We ran AM05 on cubic Ag$_4$BiSb (F$\bar{4}$3m, #216) and found that its near-Fermi-level density of states (DOS, window half-width ≈ 0.4 eV) is 0.365 states/eV per atom.

We ran PET-OMat-S (machine-learned potential) on trigonal MnO$_2$SSeSr$_2$Zn (P3m1, #156) (1/1 superlattice) and found that its elastic modulus C$_{44}$ is 27.58 GPa, its highest phonon frequency at q = 0 for the cell used in the calculation is 572.6 cm-1, its isotropic Poisson ratio (VRH) is 0.298, its longitudinal sound velocity v$_l$ (polycrystalline) is 4.607 km s⁻¹, its polycrystalline shear wave velocity is 2.470 km s⁻¹ and its θ$_D$ from elastic constants is 297.0 K.

When monoclinic CCdHfZr (C2/m, #12) (2/2 superlattice) is calculated with PET-OMat-S (machine-learned potential), the formation energy is -0.6 eV per atom.

When tetragonal CoMoNiW (P4/nmm, #129) (1/1 superlattice) is calculated with GGA-PBEsol, the volume is 13 Å³/atom.

We ran r²SCAN-L on tetragonal NY$_3$Zn (P4/mmm, #123) and found that its computed electronic band gap is 0.0 eV.

We ran rev-vdW-DF2 on trigonal S$_5$Se$_2$Sn$_2$TeZr$_2$ (P3m1, #156) (2/2 superlattice) and found that its volume is 25 Å³/atom.

When trigonal Ag$_2$AlGaO$_4$ (P$\bar{3}$m1, #164) (3/3 superlattice) is calculated with HSE, the calculated density is 6.776 g/cm³, the average nearest-neighbor distance is 1.995 angstrom, the cell parameter a is 2.942 angstrom, the c is 36.92 angstrom, the average distance d$_{avg}$ from Ga to the 6 nearest atoms is 1.980 angstrom and the average distance d$_{avg}$ from Al to the 6 nearest atoms is 1.941 angstrom.

We ran WC on orthorhombic MoPt$_2$ (Immm, #71) (remark: doubtful: it includes the strain energy of another functional's geometry) and found that its formation energy is -0.4 eV per atom.

We ran HSE on tetragonal Mo2B (I4/mcm) and found that its computed electronic band gap is 0.0 eV. Measurements on it find a band gap of 0 eV (a metal, no gap).

We ran r²SCAN on hexagonal BaKSb (P6$_3$/mmc, #194) and found that its hole effective mass m$_h$* harmonically averaged over directions is 0.210 m0, its Hill-averaged shear modulus G$_H$ is 13.84 GPa, its VRH Young's modulus is 34.91 GPa, its elastic modulus C$_{11}$ is 43.99 GPa, its elastic modulus C$_{12}$ is 25.14 GPa and its elastic modulus C$_{13}$ is 9.68 GPa.

When orthorhombic IrNbSi (Pnma, #62) is calculated with PET-OMat-S (machine-learned potential), the formation energy is -0.9 eV per atom.

When orthorhombic potassium niobium oxide (KNbO$_3$) (Amm2, #38) is calculated with r²SCAN, the CBM effective mass is 0.53 m0.

We ran GGA-PBEsol on tetragonal Au$_2$BaGa$_2$ (P4/nmm, #129) and found that its volume is 22 Å³/atom.

We ran PET-OMat-S+D3(BJ) (machine-learned potential) on orthorhombic Cd$_2$HgMgSe$_4$ (P222$_1$, #17) (2/2 superlattice) and found that its volume is 28 Å³/atom.

We ran SevenNet-0 (machine-learned potential) on SrNiSn (C2/m) and found that its Hill-averaged shear modulus G$_H$ is 16.92 GPa, its VRH Young's modulus is 44.86 GPa, its highest phonon frequency at q = 0 for the cell used in the calculation is 194.7 cm-1, its isotropic Poisson ratio (VRH) is 0.326, its longitudinal sound velocity v$_l$ (polycrystalline) is 3.345 km s⁻¹ and its polycrystalline shear wave velocity is 1.701 km s⁻¹.

When Ti6ZnSn (P4/mmm) (1 + 1 superlattice) is calculated with HSE, the near-Fermi-level density of states (DOS, window half-width ≈ 0.4 eV) is 0.836 states/eV per atom.

We ran MS-PBEl on rhombohedral CuGa$_2$Hf$_2$ZnZr$_2$ (R$\bar{3}$m, #166) (2/2 superlattice) and found that its near-Fermi-level density of states (DOS, window half-width ≈ 0.4 eV) is 0.636 states/eV per atom.

When triclinic Al$_2$GaInP$_2$Sb$_2$ (P1, #1) is calculated with HSE, the computed electronic band gap is 1.8 eV.

We ran TASK on cubic aluminum orthovanadate (AlVO$_4$) (Fd$\bar{3}$m, #227) and found that its CBM effective mass is 2.97 m0.

We ran optB88-vdW on tetragonal manganese monoboride (MnB) (I4$_1$/amd, #141) and found that its magnetic moment per atom is 0.7 μB/atom. Measurements on MnB (Pnma) find a saturation moment per atom of 0.96 μB.

When orthorhombic AgAu (Pmma, #51) (3/3 superlattice) is calculated with MS2 (remark: doubtful: the k-mesh, or the interpolation on it, may be too coarse), the near-Fermi-level density of states (DOS, window half-width ≈ 0.4 eV) is 0.277 states/eV per atom.

When orthorhombic FeRuV$_2$ (Pmma, #51) (4/4 superlattice) is calculated with GGA-PBEsol, the near-Fermi-level density of states (DOS, window half-width ≈ 0.4 eV) is 1.280 states/eV per atom, the spin polarisation near the Fermi level is 25.97 % and the largest on-site spin moment is 1.275 μ_B.

We ran HSE on Cd3Hg3S4Se2 (P1) (1 + 1 superlattice) and found that its median energy of optical transitions is 5.045 eV.

We ran GGA-PBEsol on tetragonal GeS$_4$Sn (I$\bar{4}$, #82) (1/1 superlattice) and found that its hole effective mass m$_h$* harmonically averaged over directions is 0.567 m0, its Hill-averaged shear modulus G$_H$ is 10.22 GPa, its VRH Young's modulus is 25.55 GPa, its highest phonon frequency at q = 0 for the cell used in the calculation is 383.7 cm-1, its isotropic Poisson ratio (VRH) is 0.249 and its longitudinal sound velocity v$_l$ (polycrystalline) is 2.967 km s⁻¹.

We ran HSE on VCo3 (Pm-3m) and found that its computed electronic band gap is 0.0 eV.

We ran GGA-PBEsol on tetragonal AgCuMg$_4$Ru$_2$ (P4/mmm, #123) (1/1 superlattice) and found that its elastic modulus C$_{33}$ is 145.7 GPa, its elastic modulus C$_{44}$ is 79.45 GPa, its isotropic Poisson ratio (VRH) is 0.272, its longitudinal sound velocity v$_l$ (polycrystalline) is 5.331 km s⁻¹, its polycrystalline shear wave velocity is 2.985 km s⁻¹ and its θ$_D$ from elastic constants is 398.4 K.

When orthorhombic Ag$_2$Sb$_2$SeTe (Pmc2$_1$, #26) (1/1 superlattice) is calculated with GGA-PBEsol, the formation energy is 0.0 eV per atom.

When trigonal AgHf$_4$HgN$_2$ (P$\bar{3}$m1, #164) (2/2 superlattice) is calculated with r²SCAN+SOC, the near-Fermi-level density of states (DOS, window half-width ≈ 0.4 eV) is 0.396 states/eV per atom.

When T-yttrium tantalate (I4$_1$/a, #88) is calculated with r²SCAN, the median energy of optical transitions is 9.259 eV.

When CuPt-ordered AlGaAs2 (R3m) is calculated with GGA-PBEsol, the CBM effective mass is 0.06 m0.

We ran PBEsol+DMFT on monoclinic SeTe$_3$TiZr (Pm, #6) and found that its largest long-lived d-shell local moment in the paramagnetic state is 0.117 μ_B, its largest instantaneous d-shell moment m$_{inst}$ is 1.509 μ_B and its quasiparticle mass renormalization is 1.096.

When cubic AlCo$_2$ (Fd$\bar{3}$m, #227) is calculated with GGA-PBEsol, the volume is 12 Å³/atom.